Computed values

1. AuCrO<sub>2</sub> (gold chromium oxide) (space group R-3m, No. 166): PET-OMat-S (machine-learned potential) volume 12.6 Å^3/atom